Calculated properties

compound	case	theory	remark	¹⁷O isotropic hyperfine coupling constant [MHz]	¹⁷O hyperfine coupling A_xx (smallest-magnitude principal value) [MHz]	principal value of A(¹⁷O) with the second-largest magnitude [MHz]	¹⁷O hyperfine coupling A_zz (largest-magnitude principal value) [MHz]
amorphous oxide with a metal composition of In:Ga:Zn = 3:2:1	O atom (neighbours Ga at 1.85 Å (which has 3 O), Zn at 2.00 Å (4 O), Zn at 2.03 Å (4 O), In at 2.34 Å (6 O); 2.34 Å from the defect) at an O vacancy with one H 3.3 Å away (charge 0; as H on metal; the missing O was bonded to 1 Ga and 3 Zn; the metals nearest to the vacant site are Ga at 1.7 Å, In at 1.9 Å, Zn at 2.2 Å, Ga at 3.3 Å and In at 3.8 Å)	DFT-r2SCAN	not checked against measurements; a learned potential made the glass; this form is never the stable one in HSE06	-48.1	-31.7	-32.0	-80.5
amorphous oxide with a metal composition of In:Ga:Zn = 1:1:4	O atom (neighbours Zn at 1.91 Å (which has 4 O), Zn at 1.93 Å (3 O), Zn at 2.16 Å (4 O), In at 2.22 Å (6 O); 2.67 Å from the defect) at an O vacancy with one H 2.3 Å away (charge 0; as H on metal; the missing O was bonded to 1 In and 3 Zn; the metals nearest to the vacant site are Zn at 1.7 Å, Zn at 1.8 Å, Zn at 1.8 Å, In at 2.3 Å and Ga at 3.6 Å)	HSE06 on r2SCAN geometries	not checked against measurements; a learned potential made the glass; it may ionize in a larger cell; this form is never the stable one in HSE06	-9.6	-1.0	-1.3	-26.4
amorphous In-Ga mixed oxide with a molar In-to-Ga ratio of 1:2	O atom (neighbours Ga at 1.84 Å (which has 3 O), Ga at 1.93 Å (5 O), In at 2.10 Å (6 O); 4.67 Å from the defect) at an O vacancy holding one H (charge 0; as H on metal; the missing O was bonded to 1 In and 2 Ga; nearest metals Ga at 1.8 Å, In at 2.2 Å, Ga at 2.3 Å, Ga at 3.3 Å and Ga at 3.7 Å)	DFT-r2SCAN	not checked against measurements; a learned potential made the glass; this form is never the stable one in HSE06	-46.8	-32.0	-32.0	-76.5
amorphous oxide with a metal composition of In:Ga:Zn = 1:3:6	O atom (neighbours Ga at 1.83 Å (which has 4 O), Zn at 1.89 Å (4 O), In at 2.08 Å (3 O); 3.51 Å from the defect) at an O vacancy holding one H (charge 0; as H on metal; the missing O was bonded to 4 Zn; nearest metals Zn at 1.8 Å, Zn at 2.2 Å, Zn at 2.8 Å, Zn at 2.9 Å and In at 3.4 Å)	LAK on r2SCAN geometries	not checked against measurements; a learned potential made the glass; it may ionize in a larger cell; this form is never the stable one in HSE06	-98.0	-86.0	-87.0	-121
low-density amorphous InGaZnO4 (5.53 g/cm³)	O atom (neighbours Ga at 1.82 Å (which has 4 O), Ga at 1.82 Å (3 O), In at 2.16 Å (6 O); 3.1 Å from the defect) at an O vacancy with one H 2.3 Å away (charge 0; as H on metal; the missing O was bonded to 1 Ga and 2 Zn; the metals nearest to the vacant site are Ga at 1.6 Å, Zn at 2.0 Å, Zn at 2.7 Å, Ga at 3.0 Å and Ga at 3.7 Å)	HSE06 on r2SCAN geometries	not checked against measurements; a learned potential made the glass; the structure isn't a minimum in HSE06; it may ionize in a larger cell; this form is never the stable one in HSE06	-50.8	-43.3	-43.5	-65.7
amorphous Ga-Zn oxide (Ga:Zn = 1:1)	O atom (neighbours Ga at 1.82 Å (which has 4 O), Ga at 1.85 Å (3 O), Zn at 1.90 Å (4 O); 3.31 Å from the defect) at an O vacancy holding one H (charge 0; as H on metal; the missing O was bonded to 3 Ga; nearest metals Ga at 1.9 Å, Ga at 2.0 Å, Ga at 2.4 Å, Zn at 2.9 Å and Zn at 3.4 Å)	HSE06 on r2SCAN geometries	not checked against measurements; a learned potential made the glass; it may ionize in a larger cell; this form is never the stable one in HSE06	-108	-100	-101	-122
amorphous Ga-Zn mixed oxide with a molar Ga-to-Zn ratio of 1:5	O atom (neighbours Ga at 1.91 Å (which has 3 O), Zn at 2.01 Å (4 O), Zn at 2.09 Å (4 O), Zn at 2.11 Å (4 O); 3.04 Å from the defect) at an O vacancy holding one H (charge 0; as H on metal; the missing O was bonded to 1 Ga and 2 Zn; nearest metals Ga at 1.6 Å, Zn at 1.9 Å, Zn at 1.9 Å, Zn at 2.9 Å and Ga at 3.2 Å)	DFT-r2SCAN	not checked against measurements; a learned potential made the glass; it may ionize in a larger cell; this form is never the stable one in HSE06	-54.1	-42.9	-43.3	-76.1